DFT results

## interstitial O in amorphous In-Zn oxide (In:Zn = 1:3), at a site where it rests at charge 0 as a peroxide ion, with O bonded to Zn at 2.07 Å, In at 2.28 Å, In at 2.41 Å, and O bonded to Zn at 2.05 Å, Zn at 2.10 Å, In at 2.22 Å
DD-PBE0 results
remark: a learned potential made the glass; not checked against measurements, and a related check on crystals missed; one site in one model; includes a lasting rearrangement of the glass
transition level below conduction band (0/-2): 1.00 eV
transition level above valence band (0/-2): 1.68 eV

## Sn on B's site beside Cl on N's site in free-standing monolayer h-BN
r2SCAN+rVV10+SOC results
remark: the conduction band edge is a weakly bound state; such values missed their lab check
transition level below conduction band (+1/0): 4.51 eV
transition level below conduction band (0/-1): 2.15 eV

## O_i in a-In-Ga-Zn-O (In:Ga:Zn = 10:1:1), at a site where it rests at charge 0 as a peroxide ion, with O bonded to In at 2.28 Å, In at 2.28 Å, and O bonded to Ga at 1.92 Å, In at 2.23 Å, In at 2.60 Å
HISS results
remark: a learned potential made the glass; not checked against measurements, and a related check on crystals missed; a single hole may be bound too weakly; one site in one model; includes a lasting rearrangement of the glass
transition level below conduction band (0/-1): 0.86 eV
transition level below conduction band (-1/-2): 1.27 eV
transition level above valence band (0/-1): 2.08 eV
transition level above valence band (-1/-2): 1.68 eV

## O vacancy filled by one H in amorphous In-Ga-Zn oxide, In:Ga:Zn atomic ratio 1:3:2, mean over 5 sites with 2 Ga + 1 Zn around the site
HSE results
remark: a learned potential made the glass; not checked against measurements; the RPA puts such levels lower in energy; some of its traps are shallow in r2SCAN, and may ionise in a larger cell
transition level below conduction band (+1/-1): -0.18 eV
transition level below conduction band (+1/-1, after any downhill hop at each charge): -0.39 eV

## N_O defect in a-In-Ga-Zn-O with a cation ratio of In:Ga:Zn = 1:4:1, at an O site originally bonded to Ga at 1.81 Å, Ga at 1.87 Å, Zn at 1.94 Å
HSE results
remark: a learned potential made the glass; not checked against measurements, and a related check on crystals missed; a single hole may be bound too weakly; one site in one model
transition level below conduction band (+1/0): 1.21 eV
transition level below conduction band (0/-1): 1.07 eV
transition level above valence band (+1/0): 1.81 eV
transition level above valence band (0/-1): 1.95 eV

## O-vacancy defect in a-In-Ga-Zn-O of metal composition In:Ga:Zn = 2:3:1 (atomic), 174-atom sample no. 3
r²SCAN results
remark: a learned potential made the glass; not checked against measurements; the RPA puts such levels lower in energy
transition level below conduction band (+2/0, between each charge's most stable site): -0.30 eV

## N on O's site in amorphous In-Ga oxide (In:Ga = 1:2), at an O site originally bonded to Ga at 1.81 Å, Ga at 1.86 Å, In at 2.06 Å
HSE results
remark: a learned potential made the glass; not checked against measurements, and a related check on crystals missed; a single hole may be bound too weakly; one site in one model
transition level below conduction band (+1/0): 1.21 eV
transition level below conduction band (0/-1): 0.70 eV
transition level above valence band (+1/0): 1.65 eV
transition level above valence band (0/-1): 2.17 eV

## F_O defect in amorphous InGaZnO4 with a low mass density of 5.24 g cm⁻³, at an O site originally bonded to Ga at 1.86 Å, Ga at 1.90 Å, Zn at 2.03 Å, Zn at 2.27 Å
HSE results
remark: a learned potential made the glass; not checked against measurements; one site in one model; the ion has left its site, so it's more like an interstitial near a neutral vacancy
transition level below conduction band (+1/-1): -0.35 eV

## F on O's site in amorphous Ga2O3, at an O site originally bonded to Ga at 1.86 Å, Ga at 1.94 Å, Ga at 2.05 Å, Ga at 2.08 Å
HSE results
remark: a learned potential made the glass; not checked against measurements; one site in one model; the ion has left its site, so it's more like an interstitial near a neutral vacancy; a lower form of another sort isn't counted
transition level below conduction band (+1/-1): 0.01 eV

## Cl on O's site in amorphous In-Ga oxide (In:Ga = 2:1), at an O site originally bonded to In at 2.08 Å, In at 2.14 Å, In at 2.15 Å, In at 2.40 Å
HSE results
remark: a learned potential made the glass; not checked against measurements; one site in one model; includes a lasting rearrangement of the glass
transition level below conduction band (+1/-1): -0.81 eV

## interstitial O2 in a-InGaZnO with In:Ga:Zn = 1:1:2, at a site beside a void where it rests at charge 0 as a triplet O2 molecule, with O bonded to no metal, and O bonded to no metal
HSE results
remark: a learned potential made the glass; not checked against measurements, and a related check on crystals missed; one site in one model
transition level below conduction band (0/-2): 0.35 eV
transition level below conduction band (0/-1): 0.30 eV
transition level below conduction band (-1/-2): 0.40 eV

## Cl_O defect in a-In-Ga-Zn-O with a cation ratio of In:Ga:Zn = 1:2:1, at an O site originally bonded to Ga at 1.86 Å, In at 2.06 Å, In at 2.16 Å
HISS results
remark: a learned potential made the glass; not checked against measurements; one site in one model; may include the glass's own relaxation; the ion has left its site, so it's more like an interstitial near a neutral vacancy
transition level below conduction band (+1/-1): 0.04 eV

## an O vacancy in amorphous In-Ga oxide (In:Ga = 1:1), 180-atom sample no. 2
DD-PBE0 results
remark: a learned potential made the glass; not checked against measurements; corrected for the glass's own relaxation
transition level below conduction band (+2/0, between each charge's most stable site): 0.21 eV

## O-site N in amorphous Ga-Zn mixed oxide ([Ga]:[Zn] = 2:1), at an O site originally bonded to Ga at 1.83 Å, Ga at 1.94 Å, Zn at 2.09 Å
DD-PBE0 results
remark: a learned potential made the glass; not checked against measurements, and a related check on crystals missed; a single hole may be bound too weakly; one site in one model
transition level below conduction band (0/-1): 1.95 eV
transition level above valence band (0/-1): 2.70 eV

## an interstitial O2 molecule in amorphous In-Ga-Zn oxide (In:Ga:Zn = 2:1:1), at a site beside a void where it rests at charge 0 as a triplet O2 molecule, with O bonded to no metal, and O bonded to Zn at 2.38 Å, In at 2.63 Å
r²SCAN results
remark: a learned potential made the glass; not checked against measurements, and a related check on crystals missed; one site in one model
transition level below conduction band (0/-2): 0.54 eV
transition level below conduction band (0/-1): 0.41 eV
transition level below conduction band (-1/-2): 0.66 eV

## an O vacancy in amorphous In-Ga-Zn oxide (In:Ga:Zn = 4:2:3), 168-atom sample no. 2
HSE06 (relaxed in HSE06) results
remark: a learned potential made the glass; not checked against measurements; the RPA puts such levels lower in energy
transition level below conduction band (+2/0, between each charge's most stable site): -0.07 eV

## O-site Cl in amorphous Ga-Zn mixed oxide ([Ga]:[Zn] = 5:1), at an O site originally bonded to Ga at 1.84 Å, Ga at 1.92 Å, Ga at 1.96 Å
HSE06 (relaxed in HSE06) results
remark: a learned potential made the glass; not checked against measurements; one site in one model
transition level below conduction band (+1/-1): -0.36 eV

## N_O defect in a-In-Ga-Zn-O with a cation ratio of In:Ga:Zn = 3:2:1, at an O site originally bonded to Ga at 1.87 Å, Zn at 2.04 Å, Zn at 2.09 Å, In at 2.10 Å
HISS results
remark: a learned potential made the glass; not checked against measurements, and a related check on crystals missed; a single hole may be bound too weakly; one site in one model
transition level below conduction band (0/-1): 1.59 eV
transition level above valence band (0/-1): 1.87 eV

## O-site N in amorphous In-Ga mixed oxide ([In]:[Ga] = 3:1), at an O site originally bonded to In at 2.14 Å, In at 2.19 Å, In at 2.28 Å
HSE results
remark: a learned potential made the glass; not checked against measurements, and a related check on crystals missed; the RPA puts such levels lower in energy; one site in one model
transition level below conduction band (+1/-1): 0.28 eV

## O-vacancy defect in a-In-Ga-Zn-O of metal composition In:Ga:Zn = 1:3:6 (atomic), 154-atom sample no. 4
HISS results
remark: a learned potential made the glass; not checked against measurements; corrected for the glass's own relaxation
transition level below conduction band (+2/0, between each charge's most stable site): 0.30 eV

## oxygen vacancy (V_O) in amorphous indium zinc oxide with In:Zn = 2:1, 168-atom sample no. 3
HISS results
remark: a learned potential made the glass; not checked against measurements; corrected for the glass's own relaxation
transition level below conduction band (+2/0, between each charge's most stable site): -0.25 eV

## interstitial O in amorphous Ga-Zn oxide (Ga:Zn = 1:2), at a site where it rests at charge 0 as a peroxide ion, with O bonded to Ga at 1.90 Å, Zn at 2.08 Å, and O bonded to Zn at 1.92 Å, Zn at 1.98 Å
r²SCAN results
remark: a learned potential made the glass; not checked against measurements, and a related check on crystals missed; the RPA puts such levels lower in energy; one site in one model
transition level below conduction band (0/-2): 0.85 eV

## molecular O2 at an interstitial site in a-In-Zn-O (In:Zn atomic ratio 1:5), at a site beside a void where it rests at charge 0 as a triplet O2 molecule, with O bonded to In at 2.62 Å, and O bonded to Zn at 2.44 Å
HSE06 (relaxed in HSE06) results
remark: a learned potential made the glass; not checked against measurements, and a related check on crystals missed; one site in one model; includes a lasting rearrangement of the glass
transition level below conduction band (0/-2): 1.04 eV
transition level below conduction band (0/-1): 1.53 eV
transition level below conduction band (-1/-2): 0.54 eV

## interstitial H in amorphous In-Ga-Zn oxide (In:Ga:Zn = 5:1:6), 162-atom sample no. 7
HISS results
remark: a learned potential made the glass; not checked against measurements
transition level below conduction band (+1/-1, between each charge's most stable site, counting only the hydride at -1): -0.77 eV
transition level below conduction band (+1/-1, between each charge's most stable site): -0.23 eV